Relaxed structures from a DFT study of interstitial C near the interface of Al2O3 on 4H-SiC(0001)

They can include metastable forms and reference structures, such as a clean host or a free molecule. Learned potentials proposed many of the starting structures, and made any amorphous part.

A periodic cell (Al50C76H4O81Si75, charge -2), relaxed in HSE06:
286
Lattice="11.0974 0 0 -0.4268 11.0892 0 0.2194 0.2714 24.2736" pbc="T T T"
C 0.416 8.166 0.126
C 11.091 0.029 0.248
C 8.142 0.746 0.242
C 2.281 2.292 0.167
C 10.318 3.054 0.199
C 7.312 3.714 0.249
C 4.304 4.46 0.231
C 5.184 1.47 0.321
C 6.485 6.665 0.254
C 3.456 7.486 0.344
C 5.557 9.586 0.317
C 2.586 10.308 0.253
C 1.297 5.191 0.37
C 9.445 5.953 0.433
C 8.605 8.973 0.392
Si 0.48 1.772 0.723
Si 3.46 0.952 0.829
Si 8.601 2.492 0.815
Si 5.597 3.235 0.85
Si 4.75 6.18 0.826
Si 0.864 9.892 0.83
Si 6.456 0.223 0.886
Si 7.717 5.426 0.921
Si 1.708 6.972 0.852
Si 9.88 7.692 0.944
Si 6.857 8.402 0.898
Si 2.643 3.987 0.953
Si 10.7 4.703 1.042
Si 3.875 9.179 1.014
Si 9.005 10.699 0.99
C 0.494 1.781 2.704
C 6.441 0.277 2.791
C 3.449 1.019 2.753
C 8.591 2.506 2.751
C 5.59 3.243 2.765
C 2.604 3.989 2.82
C 7.714 5.453 2.812
C 4.73 6.209 2.756
C 1.732 6.948 2.769
C 9.863 7.692 2.826
C 6.883 8.414 2.8
C 0.875 9.886 2.761
C 10.702 4.719 2.881
C 3.876 9.172 2.872
C 9 10.665 2.854
Si 1.74 0.532 3.368
Si 9.877 1.303 3.401
Si 6.877 2.01 3.386
Si 3.887 2.742 3.399
Si 0.9 3.476 3.424
Si 8.982 4.218 3.438
Si 5.999 4.97 3.408
Si 3.028 5.727 3.403
Si 0.041 6.46 3.446
Si 8.147 7.184 3.43
Si 5.164 7.925 3.423
Si 2.156 8.674 3.422
Si 10.282 9.422 3.432
Si 7.29 10.149 3.433
Si 4.304 10.898 3.43
C 1.733 0.541 5.286
C 9.854 1.302 5.309
C 6.861 2.022 5.298
C 3.875 2.759 5.305
C 0.888 3.494 5.319
C 8.983 4.237 5.329
C 5.997 4.983 5.31
C 3.017 5.727 5.309
C 0.033 6.462 5.333
C 8.139 7.197 5.326
C 5.154 7.933 5.323
C 2.156 8.672 5.322
C 10.273 9.422 5.324
C 7.281 10.153 5.326
C 4.294 10.902 5.323
Si 6.428 0.299 5.933
Si 3.436 1.038 5.924
Si 0.462 1.773 5.931
Si 8.557 2.517 5.938
Si 5.582 3.257 5.925
Si 2.595 3.996 5.926
Si 10.698 4.731 5.936
Si 7.704 5.474 5.941
Si 4.722 6.214 5.943
Si 1.738 6.952 5.948
Si 9.845 7.698 5.941
Si 6.855 8.431 5.949
Si 3.869 9.171 5.936
Si 0.882 9.91 5.932
Si 8.991 10.66 5.928
C 6.415 0.301 7.82
C 3.43 1.046 7.812
C 0.452 1.779 7.819
C 8.539 2.524 7.831
C 5.575 3.271 7.818
C 2.584 4.004 7.821
C 10.688 4.739 7.824
C 7.703 5.487 7.827
C 4.715 6.222 7.837
C 1.732 6.952 7.838
C 9.838 7.709 7.821
C 6.844 8.44 7.837
C 3.861 9.178 7.833
C 0.88 9.909 7.821
C 8.981 10.666 7.816
Si 5.141 1.545 8.433
Si 2.158 2.28 8.444
Si 10.253 3.008 8.435
Si 10.695 11.138 8.442
Si 8.112 0.793 8.452
Si 7.271 3.78 8.478
Si 4.291 4.495 8.458
Si 1.295 5.227 8.462
Si 9.409 5.99 8.455
Si 6.426 6.713 8.475
Si 3.435 7.456 8.472
Si 0.447 8.183 8.46
Si 8.552 8.941 8.454
Si 5.563 9.671 8.481
Si 2.58 10.414 8.456
C 8.086 0.795 10.347
C 5.131 1.562 10.299
C 2.153 2.288 10.346
C 10.232 3.003 10.312
C 9.415 6.016 10.327
C 8.543 8.959 10.33
C 10.695 11.13 10.328
C 7.266 3.81 10.403
C 4.277 4.497 10.356
C 1.278 5.218 10.367
C 6.423 6.722 10.359
C 3.421 7.462 10.373
C 0.449 8.176 10.356
C 5.548 9.677 10.392
C 2.572 10.427 10.354
Si 3.442 1.066 10.938
Si 0.432 1.78 10.897
Si 8.518 2.521 10.901
Si 8.969 10.676 10.937
Si 6.366 0.325 10.99
Si 5.553 3.268 10.977
Si 2.567 4.01 10.951
Si 10.637 4.738 10.957
Si 4.721 6.229 10.961
Si 1.716 6.93 10.973
Si 9.822 7.741 10.974
Si 6.843 8.447 11.006
Si 3.84 9.19 10.999
Si 0.876 9.895 10.96
Si 7.741 5.565 11.05
H 0.435 1.761 12.376
O 10.49 4.661 12.538
H 4.692 6.2 12.451
O 6.163 0.443 12.622
O 3.54 1.134 12.597
O 8.419 2.455 12.556
O 5.493 3.157 12.634
O 2.627 4.013 12.619
O 1.804 6.882 12.636
O 9.729 7.934 12.62
O 6.897 8.35 12.6
O 3.711 9.304 12.649
O 0.87 9.708 12.609
O 9.078 10.781 12.568
O 7.955 5.761 12.673
Al 8.085 7.519 13.591
Al 4.26 10.978 13.587
Al 6.841 2.352 13.686
Al 3.698 2.776 13.658
Al 9.22 4.192 13.681
Al 2.052 8.539 13.676
Al 10.214 9.459 13.719
Al 9.54 1.104 13.776
Al 2.451 5.47 13.912
O 10.226 2.708 14.239
O 10.537 11.196 14.404
O 7.591 3.828 14.504
O 7.92 1.077 14.585
O 4.904 1.771 14.628
O 8.753 8.936 14.645
O 2.741 10.26 14.623
O 2.058 1.88 14.662
O 3.716 4.359 14.704
O 2.876 7.129 14.711
O 0.506 8.702 14.771
Al 1.169 11.203 14.824
O 1.083 4.694 14.945
Al 0.669 2.919 15.025
O 9.506 5.424 15.007
O 7.416 6.996 15.218
O 5.249 10.444 15.154
Al 7.583 5.268 15.62
Al 7.115 0.233 15.865
Al 10.984 5.656 15.871
Al 3.92 9.687 16.097
Al 8.122 8.478 16.265
Al 4.739 1.504 16.371
Al 4.251 4.466 16.37
O 5.983 4.398 16.479
Al 2.978 7.243 16.465
Al 0.472 8.68 16.604
O 0.717 10.693 16.551
O 0.154 2.37 16.669
O 0.993 6.862 16.72
O 4.61 8.092 16.819
O 2.377 8.914 16.836
O 6.396 1.56 16.884
O 7.479 10.159 16.922
O 3.883 2.864 17.118
O 9.781 8.53 17.101
O 3.547 11.169 17.053
O 3.166 5.633 17.207
O 8.125 5.114 17.299
Al 7.121 3.294 17.449
Al 0.298 0.844 17.522
O 8.69 2.596 17.476
O 10.812 4.977 17.509
Al 10.174 3.346 17.766
O 7.274 7.686 17.831
Al 2.047 10.52 17.9
Al 1.422 5.568 18.114
O 1.834 1.104 18.359
Al 2.775 2.582 18.396
Al 8.464 6.445 18.379
Al 5.494 7.856 18.383
O 1.608 3.865 18.586
O 0.709 9.053 18.627
O 9.908 11.06 18.609
Al 7.299 10.3 18.715
Al 10.01 8.974 18.907
O 5.707 9.61 19.01
O 6.512 3.39 19.214
O 9.777 7.211 19.349
O 10.544 2.514 19.37
O 2.785 10.118 19.42
O 7.807 0.841 19.524
O 5.578 6.244 19.468
O 1.661 6.544 19.617
O 3.863 7.956 19.63
Al 2.091 8.423 19.727
O 8.432 9.415 19.736
Al 9.581 1.05 19.812
O 8.255 5.445 19.829
Al 6.617 4.957 20.021
Al 4.407 10.315 19.978
O 2.89 2.64 20.126
Al 1.068 2.955 20.112
O 5.08 0.992 20.222
Al 6.549 1.963 20.278
Al 4.504 6.849 20.797
Al 9.455 6.261 20.912
O 0.701 4.263 21.156
O 0.911 1.634 21.344
Al 3.835 1.85 21.324
Al 1.578 5.808 21.315
O 10.404 9.345 21.402
O 1.858 8.644 21.545
Al 8.537 9.173 21.526
O 9.649 0.6 21.575
O 3.434 5.626 21.571
O 5.016 3.104 21.662
O -0.032 6.671 21.672
O 4.336 10.057 21.711
O 2.687 0.411 21.809
C 1.399 0.579 21.817
O 7.527 2.249 21.794
O 6.636 5.111 21.835
O 8.382 7.396 21.834
O 5.727 7.708 21.781
O 7.034 10.194 21.98
O 9.308 4.674 22.06
Al 0.327 8.233 22.355
Al 8.154 0.698 22.554
Al 7.761 3.887 22.567
Al 4.066 4.227 22.635
Al 6.928 6.726 22.581
Al 2.872 9.732 22.65
Al 10.445 10.796 22.614
Al 10.909 4.236 22.715
Al 5.579 9.307 22.673
O 2.887 2.828 23.02
O 1.278 5.255 23.226
O 3.764 8.217 23.251
O 9.107 9.564 23.284
H 5.448 1.755 23.499
H 9.682 6.242 23.617

A periodic cell (Al50C76H4O81Si75, charge -3, net moment 1 μB), relaxed in HSE06:
286
Lattice="11.0974 0 0 -0.4268 11.0892 0 0.2194 0.2714 24.2736" pbc="T T T"
C 0.047 0.142 0.12
C 8.176 0.76 0.153
C 2.314 2.308 0.172
C 4.329 4.463 0.192
C 6.523 6.657 0.217
C 0.454 8.21 0.198
C 2.624 10.334 0.238
C 5.211 1.48 0.301
C 10.319 3.079 0.26
C 7.323 3.721 0.252
C 1.308 5.184 0.316
C 3.481 7.477 0.343
C 8.714 8.93 0.264
C 5.606 9.582 0.297
C 9.471 5.972 0.445
Si 6.496 0.23 0.833
Si 3.495 0.97 0.823
Si 0.513 1.84 0.766
Si 8.62 2.502 0.803
Si 5.615 3.242 0.834
Si 4.787 6.179 0.795
Si 1.718 6.986 0.825
Si 6.934 8.391 0.828
Si 0.885 9.93 0.779
Si 9.058 10.697 0.827
Si 2.671 4.008 0.927
Si 7.75 5.433 0.903
Si 10.712 4.719 1.022
Si 9.939 7.693 0.967
Si 3.921 9.178 0.988
C 3.482 1.024 2.748
C 0.528 1.791 2.718
C 8.608 2.5 2.742
C 4.765 6.207 2.737
C 0.901 9.92 2.733
C 9.04 10.658 2.747
C 6.477 0.28 2.754
C 5.611 3.245 2.755
C 2.633 3.997 2.804
C 7.743 5.453 2.803
C 1.761 6.943 2.756
C 9.895 7.693 2.842
C 6.931 8.414 2.752
C 3.908 9.175 2.848
C 10.736 4.73 2.874
Si 1.774 0.54 3.365
Si 9.9 1.291 3.361
Si 6.9 2.009 3.368
Si 3.913 2.747 3.386
Si 0.928 3.491 3.417
Si 9.014 4.217 3.419
Si 6.03 4.97 3.393
Si 3.06 5.732 3.387
Si 0.073 6.461 3.443
Si 8.181 7.183 3.415
Si 5.204 7.927 3.386
Si 2.179 8.681 3.385
Si 10.312 9.431 3.397
Si 7.335 10.149 3.375
Si 4.341 10.9 3.405
C 1.764 0.538 5.283
C 9.88 1.288 5.281
C 6.884 2.015 5.284
C 3.9 2.755 5.297
C 0.917 3.491 5.314
C 9.012 4.23 5.317
C 6.024 4.977 5.3
C 3.047 5.724 5.299
C 0.063 6.457 5.333
C 8.165 7.191 5.317
C 5.185 7.93 5.299
C 2.182 8.671 5.299
C 10.301 9.423 5.301
C 7.316 10.148 5.287
C 4.325 10.897 5.304
Si 6.459 0.289 5.91
Si 3.466 1.032 5.913
Si 0.487 1.765 5.915
Si 8.585 2.506 5.916
Si 5.608 3.251 5.913
Si 2.622 3.993 5.918
Si 10.726 4.725 5.928
Si 7.732 5.466 5.927
Si 4.751 6.211 5.928
Si 1.767 6.95 5.936
Si 9.873 7.696 5.925
Si 6.885 8.428 5.927
Si 3.897 9.166 5.917
Si 0.909 9.905 5.918
Si 9.02 10.651 5.908
C 6.44 0.286 7.802
C 3.456 1.032 7.806
C 0.475 1.763 7.809
C 8.566 2.507 7.815
C 5.6 3.258 7.81
C 2.61 3.994 7.815
C 10.715 4.726 7.818
C 7.729 5.472 7.816
C 4.741 6.214 7.828
C 1.761 6.943 7.832
C 9.865 7.697 7.81
C 6.869 8.43 7.823
C 3.886 9.168 7.826
C 0.904 9.895 7.814
C 9.007 10.649 7.802
Si 8.136 0.773 8.434
Si 5.166 1.529 8.423
Si 2.182 2.268 8.434
Si 10.279 2.992 8.426
Si 4.317 4.484 8.449
Si 9.436 5.975 8.444
Si 8.577 8.924 8.444
Si 10.72 11.121 8.438
Si 7.298 3.762 8.464
Si 1.323 5.218 8.458
Si 6.454 6.7 8.462
Si 3.462 7.448 8.472
Si 0.472 8.168 8.458
Si 5.59 9.659 8.476
Si 2.601 10.4 8.456
C 8.105 0.763 10.323
C 5.15 1.542 10.294
C 2.173 2.275 10.336
C 10.255 2.979 10.306
C 4.301 4.482 10.349
C 9.44 5.991 10.316
C 6.451 6.698 10.347
C 8.566 8.929 10.322
C 10.715 11.104 10.33
C 7.291 3.779 10.393
C 1.304 5.205 10.366
C 3.448 7.452 10.381
C 0.472 8.15 10.358
C 5.576 9.662 10.398
C 2.587 10.41 10.363
Si 3.455 1.054 10.941
Si 0.456 1.756 10.895
Si 8.542 2.479 10.885
Si 10.663 4.715 10.949
Si 8.985 10.645 10.929
Si 6.389 0.313 10.994
Si 5.574 3.25 10.962
Si 2.587 3.995 10.951
Si 7.768 5.531 11.034
Si 4.748 6.213 10.957
Si 1.745 6.914 10.992
Si 9.842 7.712 10.976
Si 6.869 8.418 11.008
Si 3.866 9.184 11.014
Si 0.89 9.863 10.982
H 0.471 1.734 12.372
H 4.734 6.181 12.446
O 8.424 2.344 12.529
O 10.521 4.639 12.531
O 6.178 0.475 12.637
O 3.544 1.147 12.6
O 5.507 3.135 12.628
O 2.654 4.001 12.618
O 9.736 7.879 12.623
O 6.921 8.286 12.6
O 0.861 9.64 12.628
O 9.054 10.723 12.56
O 7.986 5.698 12.658
O 1.839 6.863 12.657
O 3.756 9.331 12.654
Al 6.868 2.239 13.644
Al 3.811 2.826 13.611
Al 8.08 7.416 13.604
Al 4.221 10.962 13.604
Al 9.264 4.16 13.679
Al 9.529 1.036 13.767
Al 2.007 8.509 13.762
Al 10.204 9.373 13.757
Al 2.476 5.468 13.968
O 10.236 2.647 14.177
O 7.634 3.727 14.442
O 10.497 11.113 14.408
O 7.922 1 14.626
O 2.67 10.225 14.623
O 4.859 1.754 14.66
O 3.767 4.353 14.682
O 8.745 8.817 14.672
O 1.96 1.841 14.773
O 2.817 7.119 14.795
O 0.465 8.622 14.839
Al 1.118 11.192 14.883
O 1.113 4.685 15.007
Al 0.616 2.928 15.059
O 9.583 5.315 15.053
O 5.188 10.4 15.128
O 7.447 6.807 15.204
Al 7.55 5.075 15.622
Al -0.052 5.662 15.94
Al 6.621 11.218 15.863
Al 3.876 9.678 16.139
Al 8.191 8.37 16.315
Al 4.635 1.544 16.424
O 6.033 4.246 16.439
Al 4.311 4.466 16.363
Al 3.018 7.21 16.582
O 0.636 10.715 16.587
O 10.995 2.526 16.677
Al 0.475 8.685 16.706
O 6.332 1.484 16.884
O 0.989 6.815 16.924
O 4.663 8.162 16.858
O 2.369 8.902 16.872
O 7.4 10.03 16.922
O 3.481 11.174 17.05
O 3.797 2.92 17.184
O 3.56 5.721 17.206
O 9.803 8.433 17.181
O 8.214 4.623 17.264
Al 0.17 0.946 17.498
Al 7.037 3.114 17.535
O 10.436 5.183 17.605
O 7.446 7.351 17.735
Al 9.836 3.469 17.752
O 8.565 2.284 17.928
Al 1.966 10.656 17.937
O 1.744 1.283 18.214
Al 8.784 6.155 18.249
Al 5.732 7.793 18.258
Al 2.502 2.877 18.375
O 9.7 11.234 18.532
O 1.42 4.231 18.593
Al 0.712 5.928 18.62
O 0.682 9.147 18.625
Al 7.264 10.305 18.737
O 5.702 9.512 18.99
Al 10.047 8.881 19.124
O 6.408 3.436 19.234
O 10.117 6.947 19.304
O 10.442 2.751 19.358
Al 9.274 1.37 19.494
O 5.554 6.386 19.488
O 2.64 10.321 19.52
O 8.314 9.22 19.598
O 7.561 0.77 19.66
O 8.329 5.373 19.763
O 1.642 6.841 19.822
Al 1.969 8.626 19.9
Al 6.632 5.05 19.971
O 3.754 8.271 19.97
Al 4.336 10.157 19.991
O 4.902 0.976 20.143
O 2.53 2.744 20.155
Al 0.797 3.297 20.226
Al 6.295 2.03 20.361
Al 4.463 6.972 20.845
O 0.361 4.857 20.876
O 10.309 9.218 20.934
Al 9.607 6.135 20.986
Al 3.673 1.893 21.163
O 9.612 0.821 21.413
Al 8.582 9.109 21.416
O 4.893 3.123 21.486
Al 1.478 6.128 21.515
O 0.862 11.328 21.541
O 3.407 5.717 21.607
C 2.479 0.318 21.681
O 8.358 7.305 21.66
O 1.697 8.78 21.706
O 7.376 2.275 21.82
O 6.608 5.107 21.788
O 5.757 7.752 21.811
O 4.394 10.139 21.777
O 0.385 2.608 21.884
O 10.97 6.893 21.97
O 7.178 10.156 22.015
O 9.273 4.636 22.128
Al 8.157 0.74 22.42
Al 0.005 8.574 22.445
Al 11.025 1.024 22.454
Al 6.962 6.723 22.527
Al 7.718 3.894 22.567
Al 4.032 4.255 22.571
Al 5.674 9.354 22.649
Al 10.917 4.092 22.654
Al 2.921 9.663 22.693
O 2.933 2.793 23.029
O 9.373 9.207 23.142
O 1.3 5.161 23.165
O 3.762 8.164 23.239
H 5.435 1.766 23.479
H 9.757 6.276 23.633

A periodic cell (Al50C76H4O81Si75, charge -4), relaxed in HSE06:
286
Lattice="11.0974 0 0 -0.4268 11.0892 0 0.2194 0.2714 24.2736" pbc="T T T"
C 0.055 0.114 0.157
C 8.184 0.774 0.168
C 2.281 2.343 0.192
C 7.323 3.735 0.241
C 4.325 4.468 0.18
C 6.522 6.669 0.208
C 0.455 8.207 0.188
C 5.204 1.496 0.304
C 10.304 3.137 0.347
C 3.488 7.522 0.317
C 8.712 8.937 0.265
C 5.607 9.602 0.31
C 2.629 10.357 0.275
C 1.312 5.222 0.364
C 9.474 5.989 0.452
Si 6.493 0.245 0.838
Si 3.477 0.991 0.825
Si 0.493 1.857 0.761
Si 8.621 2.525 0.82
Si 5.612 3.256 0.829
Si 4.778 6.195 0.77
Si 1.733 7.011 0.828
Si 6.93 8.406 0.823
Si 0.899 9.93 0.793
Si 9.059 10.697 0.845
Si 2.667 4.027 0.94
Si 7.751 5.446 0.898
Si 9.942 7.707 0.97
Si 3.915 9.209 0.992
Si 10.718 4.752 1.073
C 0.523 1.796 2.725
C 4.764 6.217 2.727
C 0.905 9.919 2.748
C 6.477 0.29 2.762
C 3.481 1.041 2.758
C 8.601 2.507 2.759
C 5.613 3.255 2.756
C 2.636 4.01 2.819
C 7.745 5.462 2.802
C 1.773 6.962 2.765
C 9.9 7.702 2.847
C 6.933 8.419 2.754
C 9.039 10.662 2.761
C 10.739 4.752 2.914
C 3.914 9.184 2.86
Si 1.774 0.547 3.368
Si 9.899 1.298 3.367
Si 6.897 2.016 3.377
Si 3.914 2.758 3.392
Si 0.931 3.497 3.424
Si 9.014 4.225 3.429
Si 6.029 4.979 3.388
Si 3.064 5.744 3.392
Si 8.184 7.19 3.416
Si 5.205 7.934 3.386
Si 2.189 8.691 3.399
Si 10.316 9.438 3.406
Si 7.333 10.154 3.38
Si 4.339 10.91 3.409
Si 0.084 6.479 3.457
C 1.769 0.539 5.288
C 9.884 1.288 5.286
C 6.884 2.015 5.293
C 3.905 2.758 5.303
C 0.923 3.491 5.322
C 9.014 4.231 5.325
C 6.027 4.979 5.301
C 3.052 5.728 5.307
C 0.072 6.466 5.344
C 8.172 7.194 5.32
C 5.191 7.928 5.304
C 2.189 8.675 5.313
C 10.306 9.425 5.309
C 7.318 10.148 5.294
C 4.329 10.899 5.311
Si 6.46 0.288 5.918
Si 3.47 1.034 5.917
Si 0.492 1.764 5.916
Si 8.588 2.504 5.917
Si 5.61 3.252 5.918
Si 2.629 3.995 5.923
Si 10.732 4.728 5.927
Si 7.736 5.468 5.928
Si 4.756 6.21 5.935
Si 1.775 6.954 5.947
Si 9.88 7.699 5.931
Si 6.889 8.426 5.933
Si 3.905 9.166 5.923
Si 0.915 9.908 5.925
Si 9.024 10.651 5.912
C 6.444 0.275 7.811
C 3.462 1.028 7.809
C 0.481 1.757 7.809
C 8.574 2.495 7.811
C 5.605 3.252 7.813
C 2.619 3.989 7.822
C 10.725 4.722 7.815
C 7.739 5.467 7.815
C 4.748 6.204 7.837
C 1.768 6.94 7.841
C 9.874 7.695 7.814
C 6.876 8.422 7.831
C 3.895 9.16 7.834
C 0.911 9.893 7.821
C 9.013 10.642 7.804
Si 8.141 0.76 8.437
Si 5.173 1.522 8.431
Si 2.187 2.261 8.437
Si 10.287 2.988 8.417
Si 9.448 5.973 8.441
Si 10.723 11.116 8.442
Si 7.308 3.75 8.454
Si 4.325 4.474 8.467
Si 1.332 5.212 8.459
Si 6.461 6.69 8.467
Si 3.47 7.439 8.481
Si 0.481 8.167 8.467
Si 8.585 8.917 8.45
Si 5.596 9.647 8.493
Si 2.612 10.394 8.46
C 8.109 0.74 10.324
C 5.157 1.527 10.3
C 2.174 2.26 10.337
C 10.266 2.972 10.291
C 9.46 5.988 10.309
C 8.578 8.917 10.323
C 10.716 11.098 10.335
C 7.31 3.754 10.361
C 4.311 4.459 10.374
C 1.316 5.195 10.36
C 6.464 6.673 10.351
C 3.457 7.433 10.387
C 0.484 8.153 10.368
C 5.584 9.634 10.421
C 2.602 10.401 10.361
Si 3.462 1.045 10.938
Si 0.454 1.75 10.89
Si 8.558 2.46 10.86
Si 10.678 4.706 10.943
Si 8.987 10.626 10.941
Si 6.385 0.29 11.009
Si 5.604 3.229 10.987
Si 2.589 3.976 10.965
Si 7.789 5.492 10.992
Si 4.759 6.194 10.973
Si 1.749 6.903 10.989
Si 9.854 7.71 10.995
Si 6.894 8.388 11.026
Si 3.866 9.162 11.032
Si 0.904 9.871 10.986
H 0.431 1.735 12.372
O 8.467 2.294 12.498
O 10.559 4.618 12.522
H 4.747 6.176 12.46
O 6.157 0.44 12.644
O 3.512 1.127 12.596
O 5.638 3.116 12.621
O 2.574 3.96 12.628
O 8.038 5.588 12.611
O 9.767 7.889 12.63
O 6.993 8.227 12.604
O 0.896 9.711 12.637
O 9.052 10.698 12.58
O 1.824 6.854 12.655
O 3.709 9.281 12.674
Al 6.954 2.304 13.581
Al 9.518 1.095 13.746
Al 9.226 4.361 13.681
Al 7.991 7.236 13.704
Al 2.068 8.537 13.723
Al 4.224 11.032 13.665
Al 3.435 2.652 13.79
Al 10.126 9.337 13.767
Al 2.386 5.454 13.962
O 10.158 2.732 14.232
O 7.653 3.74 14.456
O 10.418 11.115 14.462
O 7.911 1.035 14.597
O 1.893 1.832 14.619
O 2.712 10.244 14.642
O 4.662 1.665 14.73
O 3.564 4.267 14.732
O 9.549 5.721 14.829
O 2.807 7.102 14.784
O 8.712 8.645 14.755
O 0.498 8.729 14.817
Al 1.08 11.098 14.811
O 6.909 6.571 14.915
O 1.001 4.691 15.009
Al 0.563 2.929 15.053
O 5.237 10.415 15.142
Al 7.049 5.006 15.55
Al 10.927 5.748 15.849
Al 7.051 0.203 15.854
Al 3.918 9.726 16.146
O 5.785 3.945 16.339
Al 4.116 4.386 16.397
Al 4.694 1.623 16.526
Al 3.152 7.24 16.533
Al 8.326 8.66 16.464
O 0.727 10.694 16.565
O 11.131 2.398 16.686
Al 0.547 8.722 16.694
O 4.726 8.187 16.829
O 6.438 1.53 16.93
O 0.847 6.86 16.868
O 2.427 8.877 16.864
O 7.47 10.182 16.931
O 3.561 11.188 17.107
O 3.609 2.873 17.225
O 7.753 4.894 17.18
O 3.518 5.734 17.222
O 9.898 8.671 17.232
Al 0.194 0.814 17.488
O 10.209 5.184 17.456
Al 7.167 3.202 17.571
O 7.522 7.503 17.62
Al 10.453 3.455 18.007
Al 2.039 10.652 17.973
O 8.816 2.687 18.136
Al 8.685 6.1 18.117
Al 5.803 7.843 18.222
O 1.718 1.186 18.298
O 1.127 4.223 18.276
Al 2.274 2.869 18.363
Al 0.613 6.011 18.504
O 9.601 11.242 18.458
O 0.749 9.149 18.652
Al 7.35 10.377 18.753
O 5.787 9.533 18.966
Al 10.099 8.881 19.137
O 6.415 3.451 19.231
O 10.116 6.926 19.212
O 5.615 6.413 19.423
Al 9.348 1.407 19.523
O 10.76 2.502 19.536
O 2.701 10.289 19.541
O 7.634 0.856 19.598
O 8.36 9.244 19.607
O 8.319 5.426 19.713
O 1.632 6.758 19.761
Al 6.642 5.06 19.936
O 3.793 8.224 19.892
Al 2.016 8.576 19.901
O 5.026 0.953 19.962
Al 4.401 10.144 19.956
O 2.581 2.821 20.099
Al 6.36 2.039 20.334
Al 0.915 2.834 20.729
Al 4.483 6.937 20.792
Al 3.762 1.78 20.939
Al 9.51 6.188 20.935
O 0.613 4.547 21.011
O 10.344 9.19 20.952
O 1.329 0.664 21.323
O 9.6 0.647 21.411
Al 8.592 9.172 21.433
O 4.902 3.017 21.49
Al 1.516 5.998 21.451
C 2.543 0.379 21.649
O 3.447 5.672 21.567
O 8.334 7.351 21.652
O 1.721 8.692 21.69
O 4.399 10.17 21.73
O 7.438 2.276 21.801
O 6.619 5.106 21.755
O 10.969 6.789 21.841
O 5.724 7.725 21.799
O 7.132 10.142 22.031
O 9.279 4.675 22.072
O 0.124 2.489 22.248
Al 8.153 0.717 22.441
Al 0.049 8.464 22.415
Al 11.034 0.769 22.475
Al 6.946 6.73 22.517
Al 7.742 3.903 22.55
Al 4.017 4.179 22.555
Al 2.836 9.832 22.629
Al 10.899 4.147 22.725
Al 5.581 9.322 22.674
O 2.816 2.873 23.051
O 9.385 9.21 23.146
O 1.281 5.233 23.228
O 3.795 8.305 23.239
H 5.416 1.772 23.481
H 9.772 6.275 23.638
